First-principles data

formula & space group & system & method & remark & incompressibility [GPa] & experiment \\
\hline
VAg$_{3}$SSe$_{3}$ & R3m & - & PET-OMAD-S+D3(BJ) (machine-learned potential) & - & 29 & - \\
Sr3AlIn2 & P4/mmm & - & PET-OMat-S (machine-learned potential) & - & 30 & - \\
GaNb$_{6}$Ti & Amm2 & - & PET-OMat-S (machine-learned potential) & - & 149 & - \\
In3YSb2S6 & Cm & - & MACE-MPA-0 (machine-learned potential) & - & 33 & - \\
clausthalite (PbSe) & - & - & GGA-PBEsol & - & 54 & bulk modulus = 54 GPa (cubic, from elastic constants) \\
CuNi$_{2}$Hf & I-4m2 & - & GGA-PBEsol & - & 185 & - \\
Al$_{3}$PtY$_{3}$Si$_{2}$ & P-62m & - & SG4 & - & 108 & - \\
BiSb3S4Br4 & P1 & - & PET-OMAD-S+D3(BJ) (machine-learned potential) & - & 35 & - \\
CaPdSb2O6 & R3 & - & GGA-PBEsol & - & 50 & - \\
InSc$_{2}$YN$_{4}$ & Pmmm & - & GGA-PBEsol & - & 191 & - \\
NiRhMo$_{2}$ & P4/mmm & - & GGA-PBEsol & - & 279 & - \\
Pd$_{3}$Mo & I4/mmm & - & MACE-MPA-0 (machine-learned potential) & - & 203 & - \\
Ba2Ag2S2Se & C2/m & - & SevenNet-l3i5 (machine-learned potential) & - & 42 & - \\
CuAuTa & P-6m2 & - & GGA-PBEsol & - & 208 & - \\
CsCa2TaO5 & Immm & - & HSE & - & 114 & - \\
Zn$_{3}$MgSe$_{3}$Te & Pmm2 & - & GGA-PBEsol & - & 56 & - \\
HgAg$_{2}$GeSe$_{2}$Te$_{2}$ & Fmm2 & - & GGA-PBEsol & - & 50 & - \\
PbFeF$_{6}$ & Fm-3m & - & GGA-PBEsol & - & 54 & - \\
Sr2Sc2O5 & C2/m & - & SevenNet-0 (machine-learned potential) & - & 77 & - \\
Al$_{3}$Pd$_{4}$ & Immm & - & GGA-PBEsol & - & 160 & - \\
Y$_{2}$CaTe$_{3}$ & P-3m1 & - & SevenNet-l3i5 (machine-learned potential) & - & 44 & - \\
AlWNbTi & P4mm & - & HSE & - & 175 & - \\
Zn$_{3}$Zr$_{4}$Ti & P4/mmm & - & GGA-PBEsol & - & 112 & - \\
LaYO2H2 & P-4m2 & 1 + 1 superlattice & SG4 & - & 121 & - \\
Cr2CSn & P63/mmc & - & GGA-PBEsol & - & 167 & - \\
Mn$_{3}$Si & Pm-3m & - & HISS & doubtful & 57 & - \\
AgK$_{3}$Br$_{3}$I & Cm & - & HSE & - & 12 & - \\
RhNaSSe & R3m & - & PET-MAD-S 1.6 (machine-learned potential) & - & 65 & - \\
SnSrBa & F-43m & - & PET-MAD-S 1.6+D3(BJ) (machine-learned potential) & - & 22 & - \\
TlLuSSe & P-6m2 & - & GGA-PBEsol & - & 50 & - \\
NiHf$_{2}$La & P4/mmm & - & PET-OMat-S (machine-learned potential) & - & 75 & - \\
RbCsHCl & R3m & - & GGA-PBEsol & - & 12 & - \\